First-principles data

Compound  Symmetry  Method  Net moment [μB per atom]
Ni9Ru2Cr  P4/mmm, No. 123  DFT (LDA)  0.19